Calculated properties

* ZrC (zirconium carbide) [Fm-3m], Rh$_{\mathrm{C}}$ defect, chemical potentials bounded by the elemental phases or spontaneous vacancy formation, competing compounds not considered: r2SCAN (remark: not checked against measurements) Rh impurity formation energy in the Zr-rich limit, referenced to bulk Rh 3.17 eV, Rh impurity formation energy in the C-rich limit, referenced to bulk Rh 4.32 eV
* R3m-phase InGaZnO$_4$ doped on the O site at Br/(Br + O) = 2.78 at.% (1.4×10²¹ Br atoms/cm³), Ga and Zn in separate layers, periodic neutral dopants, site beside 1 Ga and 3 Zn, undoped r2SCAN lattice, site symmetry m, no SOC: HSE06 on r2SCAN geometries (remark: not checked against measurements) ΔE$_V$ on doping (host-core aligned) -0.136 eV, spectral weight P$_{Km}$(k) of the valence band edge state 79 %, atom-projected weight of Br at the valence band edge E$_V$ 7.0 %, shift of the conduction band minimum on doping, referenced to the host atomic cores -0.156 eV, fraction of spectral weight preserved at the conduction band edge 97 %, Br contribution to the conduction band minimum 0.9 %
* the reaction Si2Cl6* → SiCl2SiCl3* + Cl* on Si-terminated IrSi(011) (axes b < a < c) precovered with 7.6 Si per nm², 1.57 nm² cell: rev-vdW-DF2 transition-state Cl–Si bond length for the bond being broken 2.21 Å, imaginary frequency of the transition state (magnitude, rigid slab) 29 cm⁻¹, net atomic Bader charges summed over the adsorbate in the transition state -0.42 e, zero-point energy correction to the forward activation energy -0.03 eV
* O at an interstitial site in amorphous In-Ga oxide (In:Ga = 1:1 at. ratio), E$_F$ = E$_{CBM}$, μ = ½E(O$_2$): HISS (remark: a learned potential made the glass; not checked against measurements, and a related check on crystals missed) standard deviation of the formation energy over sites, charge state -2 0.38 eV
* the reaction CHC(O)O* → CC(O)O* + H* on Rh(100): r2SCAN+rVV10//rev-vdW-DF2 (remark: not checked against measurements) reaction energy relative to isolated adsorbed species, without coadsorbate interactions 0.04 eV
* heavily doped GaP (F-43m) with 3.12% substitution of Ga by Al ([Al] = 7.7×10²⁰ cm⁻³), non-SOC calculation, ordered array of neutral impurities, host at its undoped r2SCAN lattice constants: LAK on r2SCAN geometries (remark: not checked against measurements) position of the L conduction-band minimum relative to E$_c$ before doping 0.230 eV, doping-induced shift of the L valley relative to the conduction band edge 0.020 eV, energy separation of the Γ valley from the lowest conduction band minimum in the undoped crystal 0.665 eV
* amorphous multicomponent oxide with In, Ga and Zn cations in a mole ratio of 2:1:3, Zn atom (bonded to 4 O; to 5 O without the defect; 3.30 Å from the defect) at an O vacancy (charge 0; the missing O was bonded to 1 In and 2 Zn; nearest metals Zn at 1.2 Å, In at 1.8 Å, Zn at 2.5 Å, Zn at 3.3 Å and Zn at 3.3 Å): r2SCAN (remark: not checked against measurements; a learned potential made the glass; with the core hole its sign may differ) Zn 1s binding energy shift in the initial-state approximation, relative to the Zn mean in the pristine film -0.09 eV, initial-state Zn 1s core-level shift (CLS) from the same atom's binding energy in the pristine structure 0.14 eV
* InAl$_7$N$_8$ (indium aluminum nitride) [Cm], Pd$_{\mathrm{Al}}$ defect, chemically ordered alloy, host site 2a with 4-fold N coordination, d$_{avg}$ = 1.91 Å, μ_Pd = -1.53 eV and μ_Al = -3.06 eV vs. the elements: r2SCAN with HSE06 band edges (remark: an unsure finite-size correction; not checked against measurements) formation energy E$_f$ of the defect with charge -3 for a Fermi level at the top of the valence band 15.44 eV
* β-Si3N4(0001) with 6.0 NH2 and 6.0 NH per nm², band of the antisymmetric Si-N stretch of NH bonded to two Si (one mode per cell) at the reacting site after the step N-H* + Si(nPr)(OMe)3 → N-Si(nPr)(OMe)2* + MeOH, 1.5 nm² cell: rev-vdW-DF2 (remark: not checked against measurements; the product may have lower forms) infrared intensity per cell for polarization perpendicular to the surface 91 km/mol
* the aqueous cleavage of the B-O bond of B(OH)F-OSi(OH)3 (a cluster model of borosilicate glass) by HF2⁻ with NH4⁺, 3 further explicit waters, etchant at 1 mol/L, its parts already together, an alternative to the lowest path found, associative path: r2SCAN-D4/SMD//B3LYP-D4 (remark: this method missed its lab check) effective activation Gibbs energy at 25 °C (maximum rise above the lowest preceding minimum, reactants included) 49.9 kJ mol⁻¹
* the reaction CH3N(CH3)NH* → N(CH3)2* + NH* on Hf/N-terminated HfN(100): harmonic transition-state theory on r2SCAN+rVV10//rev-vdW-DF2 (remark: the same calculation in rev-vdW-DF2 missed its lab check on barriers) log10 k$_{fwd}$ (s⁻¹) at 200 °C 6.3, log10 k$_{fwd}$ (s⁻¹) at 300 °C 7.6, log10 k$_{fwd}$ (s⁻¹) at 400 °C 8.5, log10 k$_b$ (s⁻¹ per site, unit coverages) at 300 °C -6.9
* unsupported (111) nanosheet comprising 5 cationic layers of c-HfO$_2$ (Fm-3m), after adsorption of 2 H$_2$O per 44 Å² on each of the two surfaces: r2SCAN+rVV10 (remark: not checked against measurements; the film left that phase as it relaxed, and what it became depends on the search; sensitive to the arrangement of H) average M–O_3c bond length at the lower-vacuum-level surface 2.12 Å, average net charge from Bader partitioning for oxygen bonded to 3 cations at the surface with the lower vacuum energy level -1.32 e, average M–O_4c bond length at the lower-vacuum-level surface 2.24 Å, average net charge from Bader partitioning for oxygen bonded to 4 cations at the surface with the lower vacuum energy level -1.35 e, mean bond length of OH with 1 nearest-neighbour cation at the face of lower vacuum energy 2.01 Å, average Bader charge of OH bonded to 1 cation on the surface with the lower vacuum level -0.66 e
* clausthalite (lead selenide), Cl$_{\mathrm{i}}$ defect: r2SCAN+rVV10 net atomic charge of Cl from Bader analysis, defect charge state -1 -0.68 e
* the reactant complex of the gas-phase protolysis InCl3 + (CH3)2NNH2 → In(CH3N(CH3)NH)Cl2 + HCl, singlet: PW6B95-D3(BJ)//ωB97X-D3(BJ) (remark: not checked against measurements) H$_{rel}$ (298 K, separated reactants as zero) -133.8 kJ mol⁻¹
* Zn2SnO4 (P4122) with Mo on 6.25% of the Sn sites (7.7×10²⁰ cm⁻³), periodic array of neutral dopants, at the undoped r2SCAN lattice, no spin-orbit coupling: LAK on r2SCAN geometries (remark: not checked against measurements; other states lie between the host-like edges) calculated change in E$_g$ with doping (host-like valence edge to host-like conduction edge) 0.079 eV
* aqueous [Au(C2H2N3)2]⁻, linear, singlet, ligand bound by 2 ring N; ligand, in any protonation state: 1,2,4-triazole: B3LYP-D4/C-PCM with no outer waters zero-point energy correction 257.4 kJ mol⁻¹, gold coordination number (CN) 2
* outward diffusion of O at the Ni-terminated δ-Ni2Si(100) surface, axes b < a < c, 1.9 O atoms/nm², from its most stable site up to 2.15 Å deep to that on the surface: BEEF-vdW + harmonic transition-state theory on rescaled rev-vdW-DF2 geometries and vibrations (remark: not checked against measurements; a whole plane shifted sideways, so it may depend on the slab's size) decimal logarithm of the rate constant k in reciprocal seconds at 200 °C 10.7, decimal logarithm of the rate constant k in reciprocal seconds at 300 °C 11.1, decimal logarithm of the rate constant k in reciprocal seconds at 400 °C 11.4
* amorphous Ti36Al24O40, melt-quenched: PBEsol (remark: its elements have begun to separate, so it may depend on the cell's size; not fully relaxed; a learned potential made the glass) ρ 3.84 g/cm^3
* bare Cu(111) slab, surface Cu atom (bonded to 9 Cu, and to Bi of the adsorbate; level with the adsorbate-free surface's top heavy atom; one of 3 alike) beside reacted BiCl3 (split into Bi (on Cu) and 3 × Cl (on Cu)), surface coverage 1.14 nm⁻²: PBEsol ΔSCF on r2SCAN+rVV10 geometries (remark: its lab check passed, but had no case like this; other products may be lower) BE(Cu 2p3/2) relative to the Fermi edge with single-line experimental calibration 932.86 eV, Cu 2p3/2 binding energy shift relative to the substrate peak 0.05 eV
* amorphous indium gallium oxide with an atomic In:Ga ratio of 3:1, O atom (bonded to 1 In and 2 Ga; 3.16 Å from the defect) at an O vacancy with one H 2.6 Å away (charge -1; as H on metal; the missing O was bonded to 3 In; the metals nearest to the vacant site are In at 1.6 Å, In at 2.2 Å, In at 2.5 Å, In at 2.8 Å and Ga at 3.0 Å): LAK on r2SCAN geometries (remark: such values missed their lab check; a learned potential made the glass; it may ionize in a larger cell; metals trap two of the electrons, and in HSE06 such forms are almost never as stable as charge +1) C_Q(¹⁷O) 5.63 MHz
* reaction Ru(CH2CHCHCH2)(PhEt)* → Ru(CH2CHCHCH2)* + PhEt* on Ru(10-15) precovered with 5.9 CO per nm², 1.69 nm² cell, PhEt: ethylbenzene: optB88-vdW//rev-vdW-DF2 (remark: the same calculation in rev-vdW-DF2 missed its lab check on clean surfaces' barriers; any barrier to entering the layer is left out; the saddle is mainly another motion than the bond's breaking; the top lies below the separated reactants or products) transition-state energy referenced to the vapour-phase reactant -4.10 eV
* C [Fd-3m], As on C's site next to a vacancy of C, net spin 1 μB at charge 0 and 0 μB at charge -1: r2SCAN (remark: such values missed their lab check) emission linewidth at 0 K for electron capture by the 0 charge state 0.19 eV, full width at half maximum of the emission band at 0 K for hole capture at charge -1 0.13 eV
* cubic BAs [F-43m], C on As's site next to a vacancy of B, charge 0, C3v symmetry, local vibrational mode: the 3rd highest of 5, mostly of atoms other than the defect's C, 2-fold degenerate, in a phonon gap: r2SCAN (remark: its lab check passed, but had no case like this; a nearby empty level may soften the modes too much; another spin is lower in r2SCAN) harm. freq. 503 cm⁻¹, harmonic mode frequency ω (64-site supercell, Brillouin zone sampled at one point) 533 cm⁻¹
* an antiparallel bilayer of GaSe-type AlSe in AbbA BaaB stacking, sites lettered from the bottom, anions in capitals: rev-vdW-DF2 (remark: not checked against measurements) valence band edge E$_v$ relative to the vacuum above the top surface -5.791 eV, conduction-band minimum (CBM) measured from the upper-surface vacuum level -4.165 eV
* 4H-silicon carbide, complex formed by a substitutional vanadium impurity at the silicon site and a carbon monovacancy, 4H polytype, charge +1, spin 1, on the hexagonal site of C and the hexagonal site of Si, about C3v symmetry, nucleus: Si with 3 C at 1.86 Å, 2.95 Å from the atom with the most spin, mean of 3 alike: r2SCAN on HSE06 geometries (remark: the isotropic part lacks core polarization) A$_{iso}$(²⁹Si) -8.90 MHz, ²⁹Si anisotropic HFCC A$_{aniso}$ (A∥ = A$_{iso}$ + 2A_aniso) -3.23 MHz
* wurtzite GaN with 4.17% Li and 4.17% P on the cation sublattice, zero stress, single Ga$_{44}$Li$_2$P$_2$N$_{48}$ SQS, lowest-energy unconstrained switching path found, 48 f.u. reversed: r2SCAN (remark: not checked against measurements) energy barrier to polarisation reversal, ΔE$_b$ 110.6 meV per formula unit
* sublimation In2(NHtBu)2(NMe2)4(s) → In2(NHtBu)2(NMe2)4(g), molecular crystal, P21/c symmetry, primitive-cell Z = 2, hypothetical structure with the Al analogue as template: r2SCAN+rVV10//rev-vdW-DF2 (remark: the same calculation in rev-vdW-DF2 missed its lab check on differences between like compounds; the real compound may be bridged, and far less volatile) vibrationless sublimation energy Δ$_{sub}$E at 0 K 148.8 kJ mol⁻¹, approximate solid-to-gas enthalpy change at 298 K (static energy change − 2RT) 143.9 kJ mol⁻¹
* amorphous gallium zinc oxide with an atomic Ga:Zn ratio of 1:5, Ga atom (neighbours O at 1.84, 1.84 and 1.85 Å; H at 1.67 Å; nearest metal Zn at 3.04 Å; 1.67 Å from the defect) at an O vacancy holding one H (charge +1; as H on metal; the missing O was bonded to 1 Ga and 2 Zn; nearest metals Ga at 1.7 Å, Zn at 1.9 Å, Zn at 2.1 Å, Ga at 3.2 Å and Zn at 3.2 Å): HSE06 on r2SCAN geometries (remark: such values missed their lab check; a learned potential made the glass) gallium-71 quadrupolar coupling C_Q 7.6 MHz, η$_Q$ 0.48
* TiB$_2$ (titanium diboride) [P6/mmm], Nb impurity, chemical potentials bounded by the elemental phases or spontaneous vacancy formation, competing compounds not considered: RPBE on r2SCAN geometries (remark: the same calculation in r2SCAN missed its lab check; may not be converged with the cell's size; this route is in doubt) Ti-rich equilibrium activation enthalpy of diffusion via V_Ti, with its most stable site as the zero of energy 11.73 eV, activation energy for Ti-vacancy-mediated diffusion at equilibrium under B-rich conditions, referenced to the most stable site 8.62 eV
* bixbyite In2O3 [Ia-3], Be on In's site, charge +1, spin 1, on the In site with 6 O at a mean 2.19 Å, about C1 symmetry, nucleus: In with 6 O at 2.11 to 2.25 Å, 2.25 Å from the atom with the most spin: PBEsol on HSE06 geometries (remark: a lower, rearranged state exists) e²Qq/h of ¹¹⁵In 132 MHz, site spin magnetisation (Voronoi-cell integration) -0.004 electrons
* perovskite (BaZrO$_3$)_8 cell with 2 H inserted interstitially and 1 of the Ba sites left empty, energetically lowest arrangement found, zero-stress geometry, Pmm2, pseudocubic a ≤ b ≤ c (a shortest, c longest): r2SCAN+rVV10 (remark: this method missed its lab check) wavenumber of the soft transverse optical phonon polarised along a 122 cm⁻¹, frequency of the b-polarised soft phonon 208 cm⁻¹, soft-mode frequency along the c axis 104 cm⁻¹, fraction of the a-axis ionic permittivity due to the soft mode 0.10, soft-mode fraction of the ionic dielectric constant along b 0.25, soft-mode fraction of the ionic dielectric constant along c 0.11
* Co substituting for Al at the coincidence interface of Al-terminated θ-CuAl2(001) with two sheets of graphene, solute coverage of one atom per 1.08 nm², surface unit cells matched 3:20, relative rotation 15°, 3.5% and -0.4% strain on graphene: r2SCAN+rVV10 (remark: not checked against measurements; an idealized interface, with no sites tried inside the graphene) solute segregation energy to the energetically preferred site from a substitutional site in bulk CuAl$_2$ (negative if bound) -0.17 eV